Simulation summary

Calculations on Sc3CoPb3Ge2 (space group P-62m, #189) with r²SCAN yield a mean density of states in a window of roughly ±0.2 eV centred on EF of 0.628 states/eV per atom, a spin polarisation of the electronic states near the Fermi level of 1.68 % and a largest local magnetic moment (spin contribution) of 1.380 μB. With BEEF-vdW, we obtain for Ru3Ga (space group Fm-3m, #225) a mean density of states in a window of roughly ±0.2 eV centred on EF of 0.988 states/eV per atom, a mean Fermi speed of 2.230 10⁵ m/s, a spin polarisation of the electronic states near the Fermi level of -8.53 % and a largest local magnetic moment (spin contribution) of 1.050 μB. With r2SCAN-L, we obtain for Sc2TaC2 (space group C2/c, #15) (-3% biaxial strain parallel to (001), zero out-of-plane strain) a mean density of states in a window of roughly ±0.2 eV centred on EF of 0.348 states/eV per atom. With rev-vdW-DF2, we obtain for D022 NbAl3 (strained +1.5% in shear between [100] and [001]) a mean density of states in a window of roughly ±0.2 eV centred on EF of 0.163 states/eV per atom, a mean Fermi speed of 2.872 10⁵ m/s, a strain energy per atom of 1.143 meV atom⁻¹ and a shearing stress (τ) of 1.524 GPa.